DFT results

Compound, Symmetry, Theory, Remark, Result, expt.
wurtzite ZnS, -, GLLB-SC, -, theoretical smallest direct gap 3.725 eV, "band gap 3.91 eV (2H, 2 K, gap at Gamma)"
Zn₂PAt, I4̄2d, PBEsol, without LO-TO splitting, highest Γ-point phonon frequency 403 1/cm, -
intermetallic La₂CuZnAl₆, P4mm, r2SCAN, doubtful, electronic DOS in a window of about ±0.2 eV centered on the Fermi energy 0.225 states/eV per atom, -
Ta2WVC4, Amm2, HSE06, doubtful: it includes the strain energy of another functional's geometry, E_form -0.18 eV atom⁻¹, -
MgCdHgZnTe4, Pm, GLLB-SC, -, theoretical smallest direct gap 1.419 eV, -
Mn₂LaGeSi, I4mm, PBEsol+U, -, magnetization M 0.70 μ_B/atom, -
wurtzite ZnSe, -, PBEsol, -, highest Gamma-point phonon wavenumber of the calculated cell 224.5 1/cm, -
Ag₂SiSe₃, P2₁/c, r2SCAN, -, E_form -0.34 eV atom⁻¹, -
sodium bismuth indium telluride (Na₂BiInTe₄), P2/m, HSE12s, -, conduction-band effective mass 0.29 m₀, -
Mo₂S₂SeTe, P3m1, r²SCAN+rVV10, -, electronic DOS in a window of about ±0.2 eV centered on the Fermi energy 0.333 states/eV per atom, -
Cu2TiAs2, P-3m1, MACE-MPA-0 (machine-learned potential), -, B0 100 GPa, -
Ga₂InSbN₄, R3m, r2SCAN, doubtful: two programs disagree under PBEsol, E_form 0.03 eV atom⁻¹, -
magnesium platinum silver boride (Mg₂Pt₄Ag₂B), I4/mmm, vdW-DF2, -, E_form -0.49 eV atom⁻¹, -
intermetallic BaMgPd₂, R3̄m, SOGGA, -, E_form -0.47 eV atom⁻¹, -
cadmium mercury zinc sulfide (CdHg₃ZnS₅), R3m, r2SCAN, -, theoretical bandgap energy 0.34 eV, -
InSnCu4, F-43m, optB88-vdW, -, cell volume per atom 15.8 Å³/atom, -